Computed values

## ZrGeO₄ in I4₁/amd
SevenNet-l3i5+D3(BJ) (machine-learned potential) results
E_f: -2.56 eV per atom

## V₆IrAu in Pm-3
DFT (LDA) results
remark: doubtful: it includes the strain energy of another functional's geometry
E_f: -0.28 eV per atom

## Zr₂Mo₃Ge₄ in P2₁/c
DFT (PBEsol) results
E_f: -0.54 eV per atom

## K₂ZrCl₄Br₂ in I4/m
DFT (PBEsol) results
E_f: -1.91 eV per atom

## Pb₄Sn₄S₄TeSe₃ in Cm
DFT (PBEsol) results
E_f: -0.46 eV per atom

## Pb3Hg3SeS5 in Cm
DFT (PBEsol) results
E_f: -0.27 eV per atom

## Mg₃PdGa₂Al₃ in P-62m
hybrid DFT (HSE06) results
remark: doubtful: it includes the strain energy of another functional's geometry
E_f: -0.36 eV per atom

## In₈Sn in I4/mmm
PET-OMAD-S (machine-learned potential) results
remark: doubtful: it relaxed to a cell whose proportions differ from the given one's by over 8%
E_f: 0.00 eV per atom

## CaLaYAg in P4mm
DFT (PBEsol) results
E_f: -0.12 eV per atom

## Fe7Co in I4/mmm
MS0 results
remark: doubtful: it includes the strain energy of another functional's geometry
E_f: -0.05 eV per atom

## La₄YIn₅ in P4/mmm
DFT (PBEsol) results
E_f: -0.54 eV per atom

## Ta4FeZn in P4/mcc
hybrid DFT (HSE06) results
remark: doubtful: it includes the strain energy of another functional's geometry
E_f: 0.16 eV per atom

## Ti₃NbC₂N₂ in R3m
hybrid DFT (HSE06) results
remark: doubtful: it includes the strain energy of another functional's geometry
E_f: -1.31 eV per atom

## SrCa3Zn in Cm
MACE-MPA-0 (machine-learned potential) results
E_f: -0.09 eV per atom

## Ba₂V₃O₉ in P2₁
mBEEF results
remark: doubtful: it includes the strain energy of another functional's geometry
E_f: -2.98 eV per atom

## Ti6Ni7Al16 in Fm-3m
DFT (r2SCAN) results
E_f: -0.61 eV per atom